Computed values

When CsInBr3 in Fm-3m (gap: HSE06, wavelength: 589, thickness: 500) is calculated with an independent-particle absorption spectrum (r²SCAN+rVV10, shifted to HSE06's gap), the theoretical height of the onset of absorption above the band gap is 0.75 eV, the spread of the onset of absorption between polarisations is 0.00 eV, the absorption coefficient at 589 nm is 36.17 per μm, the limiting solar efficiency of a film 500 nm thick is 13.1 %, the refractive index at 589 nm is 1.38 and the birefringence at 589 nm is 0.000.
When Au1 Rb1 S1 in Cmcm, orthorhombic (gap: HSE06, wavelength: 589, thickness: 500) is calculated with an independent-particle absorption spectrum (r²SCAN, shifted to HSE06's gap), the theoretical height of the onset of absorption above the band gap is 0.56 eV, the spread of the onset of absorption between polarisations is 0.32 eV, the absorption coefficient at 589 nm is 0.00 per μm, the limiting solar efficiency of a film 500 nm thick is 1.8 %, the refractive index at 589 nm is 2.25 and the birefringence at 589 nm is 0.449.
When Ba1 O15 Sn4 Ta4 in Cm, monoclinic (gap: G0W0, wavelength: 285, thickness: 500) is calculated with an independent-particle absorption spectrum (r²SCAN, shifted to G0W0's gap), the theoretical height of the onset of absorption above the band gap is 0.17 eV, the refractive index at 285 nm is 2.77 and the birefringence at 285 nm is 0.542.
When Mg5 N3 O3 Ta1 in Cm, monoclinic (gap: HSE06, wavelength: 1550, thickness: 500) is calculated with an independent-particle absorption spectrum (r²SCAN+rVV10, shifted to HSE06's gap), the theoretical height of the onset of absorption above the band gap is 0.08 eV, the refractive index at 1550 nm is 2.29 and the birefringence at 1550 nm is 0.236.
We ran an independent-particle absorption spectrum (r²SCAN+rVV10, shifted to HSE06's gap) on RbLiPb2Te3 in R3m (gap: HSE06, wavelength: 589, thickness: 500) and found that its theoretical height of the onset of absorption above the band gap is 0.07 eV and its spread of the onset of absorption between polarisations is 0.00 eV.
We ran an independent-particle absorption spectrum (r²SCAN+rVV10, shifted to HSE06's gap) on Br1 I3 Tl2 in I4mm, tetragonal (gap: HSE06, wavelength: 1550, thickness: 500) and found that its theoretical height of the onset of absorption above the band gap is 0.39 eV, its spread of the onset of absorption between polarisations is 0.00 eV, its absorption coefficient at 1550 nm is 0.00 per μm, its limiting solar efficiency of a film 500 nm thick is 9.9 %, its refractive index at 1550 nm is 2.58 and its birefringence at 1550 nm is 1.099.
When K2 S3 Zr1 in Cmc21, orthorhombic (gap: HSE06, wavelength: 589, thickness: 500) is calculated with an independent-particle absorption spectrum (r²SCAN+rVV10, shifted to HSE06's gap), the theoretical height of the onset of absorption above the band gap is 0.05 eV, the spread of the onset of absorption between polarisations is 1.02 eV, the absorption coefficient at 589 nm is 0.00 per μm, the limiting solar efficiency of a film 500 nm thick is 7.5 %, the refractive index at 589 nm is 2.23 and the birefringence at 589 nm is 0.230.
When RbCuTiTe3 in Pnna (gap: HSE06, wavelength: 589, thickness: 50) is calculated with an independent-particle absorption spectrum (r²SCAN, shifted to HSE06's gap), the theoretical height of the onset of absorption above the band gap is 0.19 eV, the refractive index at 589 nm is 3.28 and the birefringence at 589 nm is 0.529.
When Nb1 Rb1 S3 in Cmc21, orthorhombic (gap: HSE06, wavelength: 589, thickness: 500) is calculated with an independent-particle absorption spectrum (r²SCAN, shifted to HSE06's gap), the theoretical height of the onset of absorption above the band gap is 0.84 eV, the spread of the onset of absorption between polarisations is 0.59 eV, the absorption coefficient at 589 nm is 3.78 per μm, the limiting solar efficiency of a film 500 nm thick is 14.1 %, the refractive index at 589 nm is 3.33 and the birefringence at 589 nm is 1.578.
We ran an independent-particle absorption spectrum (r²SCAN, shifted to HSE06's gap) on Ag1 Li1 Sn2 Te3 in R3m, rhombohedral (gap: HSE06, wavelength: 589, thickness: 500) and found that its theoretical height of the onset of absorption above the band gap is 0.24 eV, its spread of the onset of absorption between polarisations is 0.02 eV, its absorption coefficient at 589 nm is 61.01 per μm, its limiting solar efficiency of a film 500 nm thick is 23.6 %, its refractive index at 589 nm is 5.42 and its birefringence at 589 nm is 0.626.
We ran r2SCAN on HfGeTe4 in Pmn21 (gap: own, wavelength: 589, thickness: 500) and found that its theoretical height of the onset of absorption above the band gap is 0.18 eV, its theoretical Kane energy of the transition across the least direct gap is 0.62 eV, its refractive index at 589 nm is 3.75 and its birefringence at 589 nm is 0.808.
We ran an independent-particle absorption spectrum (r²SCAN, shifted to HSE06's gap) on cubic GaP (gap: HSE06, wavelength: 589, thickness: 500) and found that its theoretical height of the onset of absorption above the band gap is 0.58 eV, its refractive index at 589 nm is 3.24 and its birefringence at 589 nm is 0.000. In the lab, GaP (F-43m) shows a refractive index of 3.2 (298 K).
When B2 O6 W1 in Cm, monoclinic (gap: HSE06, wavelength: 589, thickness: 500) is calculated with an independent-particle absorption spectrum (r²SCAN, shifted to HSE06's gap), the theoretical height of the onset of absorption above the band gap is 0.43 eV, the refractive index at 589 nm is 1.80 and the birefringence at 589 nm is 0.136.
We ran an independent-particle absorption spectrum (r²SCAN+rVV10, shifted to HSE06's gap) on Cs1 O2 Sc1 in Pna21, orthorhombic (gap: HSE06, wavelength: 589, thickness: 500) and found that its theoretical height of the onset of absorption above the band gap is 0.76 eV, its refractive index at 589 nm is 1.83 and its birefringence at 589 nm is 0.004.
We ran r2SCAN on As7 Cs3 in P1, triclinic (gap: own, wavelength: 589, thickness: 500) and found that its theoretical height of the onset of absorption above the band gap is 0.19 eV and its theoretical Kane energy of the transition across the least direct gap is 0.61 eV.
When Li1 Sb1 Te2 in R-3m, rhombohedral (gap: HSE06, wavelength: 589, thickness: 500) is calculated with an independent-particle absorption spectrum (r²SCAN+rVV10, shifted to HSE06's gap), the theoretical height of the onset of absorption above the band gap is 0.27 eV, the spread of the onset of absorption between polarisations is 0.15 eV, the absorption coefficient at 589 nm is 29.62 per μm, the limiting solar efficiency of a film 500 nm thick is 26.6 %, the refractive index at 589 nm is 5.71 and the birefringence at 589 nm is 0.426.
We ran an independent-particle absorption spectrum (r²SCAN+rVV10, shifted to HSE06's gap) on Pt1 S1 Sr1 in Pnma, orthorhombic (gap: HSE06, wavelength: 589, thickness: 500) and found that its theoretical height of the onset of absorption above the band gap is 0.06 eV, its spread of the onset of absorption between polarisations is 0.35 eV, its absorption coefficient at 589 nm is 8.96 per μm, its limiting solar efficiency of a film 500 nm thick is 30.7 %, its refractive index at 589 nm is 3.75 and its birefringence at 589 nm is 0.410.